{"compound": "monoclinic BiSbTe3", "space_group": "P2/m", "system": "point defect Cd(Bi), an ordered alloy", "method": "DD-RSH-CAM", "nearest-neighbour Cd–Te distance, charge state -1 [Å]": 2.96, "cadmium displacement from the lattice site in the -1 charge state [Å]": 0.09}